First-principles data

compound	system	functional	remark	quadrupole coupling C_Q of ¹⁷O [MHz]
a-InGaZnO4 (low density, 4.75 g/cc)	O atom (bonded to 1 In, 1 Ga and 1 Zn; 3.74 Å from the defect) at an O vacancy (charge +2; the missing O was bonded to 1 In, 1 Ga and 1 Zn; nearest metals Zn at 1.7 Å, In at 2.3 Å, Ga at 2.3 Å, Ga at 3.3 Å and Zn at 3.5 Å)	LAK on r²SCAN geometries	such values missed their lab check; a learned potential made the glass	4.28